Computed values

When monoclinic Ba$_2$BiTaO$_6$ is calculated with r²SCAN, the mass per unit volume is 8.01 g/cm^3, the energy above the convex hull of competing phases is 10 meV/atom and the cohesive energy is 5.91 eV/atom.
When Cu3SiTe4 (I-42m) is calculated with r2SCAN+rVV10, the magnetization M is 0.00 μ_B/atom.
We ran G₀W₀@r2SCAN, before the exciton on hexalithium disilicate (P-42$_1$m) and found that its calculated G0W0 band gap without excitonic effects is 8.40 eV.
We ran r²SCAN on Ca$_7$Hf(BO$_3$)$_6$ (R-3) and found that its G-modulus is 36 GPa and its elastic modulus (E) is 97 GPa.
We ran r2SCAN+DMFT at 600 K with a fixed double counting on titanium carbosilicide (P6$_3$/mmc) (double counting: fixed, bands: r2scan, kelvin: 600) and found that its magnetic-ion character at the poorer band edge in DMFT, set to 0 if gapless or if a wide band determines the gap is 0.00 %.
When Si3As4 (I-42m) is calculated with r²SCAN, the bulk modulus B is 61 GPa.
We ran r²SCAN on Co4GaGe3 (R3) and found that its maximum local moment m$_{max}$ is 0.89 μB, its spontaneous magnetization is 0.36 T, its magnitude of the spin polarisation of the Fermi-level density of states is 100 % and its ferromagnetic stabilization energy relative to the lowest competing magnetic order is 15 meV per magnetic atom.
We ran r2SCAN+rVV10 on monoclinic Na3YCl6 (P21/c) and found that its mass per unit volume is 2.53 g/cm^3, its energy above the convex hull of competing phases is 5 meV/atom and its cohesive energy is 3.93 eV/atom.
We ran r²SCAN on V$_8$N (P4$_2$/mnm) and found that its G-modulus is 67 GPa and its elastic modulus (E) is 183 GPa.
When Ca$_2$ZnN (Cmcm) is calculated with PBEsol, the G-modulus is 17 GPa and the elastic modulus (E) is 45 GPa.
We ran HSE06 on Rb$_2$CrF$_5$ (Pnma) and found that its bulk modulus calculated with the HSE06 hybrid functional is 33 GPa, its shear modulus (HSE06) is 19 GPa and its E (HSE06) is 48 GPa.
When Th$_2$OsSn (Fm-3m) is calculated with r2SCAN+rVV10, the atomic volume is 25.3 Å³/atom.
When MgZr$_2$H$_6$ (P-3m1) (reaction: release_H2) is calculated with the RPA on a reaction (on r2SCAN's orbitals), the RPA H$_2$ release energy is 0.68 eV per molecule.
We ran r2SCAN+rVV10 on rock-salt NaCl and found that its G-modulus is 18 GPa and its elastic modulus (E) is 45 GPa. In experiments on it, the shear modulus is 14.5 GPa (rock salt, 300 K, Hill average of measured single-crystal elastic constants, Brillouin scattering) and the Young's modulus is 40 GPa (rock salt).
We ran r2SCAN+U on Sr2Ru3O8 (C2/m) and found that its magnetization M is 0.00 μ_B/atom.
We ran r²SCAN on the (10-11) surface of Nb4Fe3 (P6/mmm) and found that its E$_{surf}$ is 2.67 J m⁻².
When Au$_2$SnSeS$_2$ (Cmc2$_1$) is calculated with derived from the RPA on the volume (on r2SCAN's orbitals), the RPA mass density is 7.08 g/cm^3.
We ran r²SCAN on dicobalt germanide (Pnma) and found that its mass per unit volume is 9.30 g/cm^3, its energy above the convex hull of competing phases is 83 meV/atom, its cohesive energy is 4.43 eV/atom and its electronic DOS g(E$_F$) is 0.58 per eV per atom. Experiment gives Co2Ge (hexagonal, P63/mmc) a density of 8.91 g/cm³ (theoretical).
We ran r²SCAN on NaSrP (P-62m) and found that its G-modulus is 32 GPa and its elastic modulus (E) is 75 GPa.
We ran r²SCAN on MnCo (Pm-3m) and found that its G-modulus is 119 GPa and its elastic modulus (E) is 300 GPa.
When the (0001) surface of NaCaCl3 (R-3) is calculated with r²SCAN, the E$_{surf}$ is 0.18 J m⁻².
We ran r²SCAN on Zr$_2$Mn$_3$Ni (P6$_3$/mmc) and found that its mass per unit volume is 6.96 g/cm^3, its energy above the convex hull of competing phases is 7 meV/atom, its cohesive energy is 4.53 eV/atom and its electronic DOS g(E$_F$) is 0.79 per eV per atom.
When TiGeO4 (P-421m) is calculated with r²SCAN, the G-modulus is 131 GPa and the elastic modulus (E) is 333 GPa.
We ran r²SCAN on Ti$_2$Be$_3$Ga (R-3m) and found that its bulk modulus B is 132 GPa.
When Li2MgH4 (Pbam) is calculated with r²SCAN, the average energy required to remove all H$_2$ is 1.28 eV per molecule and the theoretical weight loss on complete H$_2$ release is 9.55 %.
We ran r²SCAN on Ti$_5$Fe$_3$ (P4/mmm) and found that its atomic volume is 13.7 Å³/atom.
We ran r²SCAN on KIO2F2 (Pca21) and found that its bulk modulus B is 23 GPa.
We ran G₀W₀@r2SCAN on Ta$_2$SbO$_6$F (Imma) (start: r²SCAN) and found that its lowest direct E$_g$^QP (G0W0 from r2SCAN) is 3.63 eV and its G₀W₀/r²SCAN gap difference E$_g$(direct) − E$_g$(fundamental) is 0.05 eV.
When K$_2$CaI$_4$ (Pbam) is calculated with r²SCAN, the atomic volume is 43.5 Å³/atom.
When dinickel germanide (P6$_3$/mmc) is calculated with r²SCAN, the G-modulus is 51 GPa and the elastic modulus (E) is 142 GPa.
When the (0001) surface of CrNb3S6 (P6322) is calculated with r2SCAN+rVV10, the E$_{surf}$ is 0.96 J m⁻².
We ran G0W0 with spin-orbit coupling on alpha-As2Te3 (C2/m) and found that its calculated electronic band gap is 0.61 eV. In experiments on it, the band gap is 1.0 eV (monoclinic, 0 K).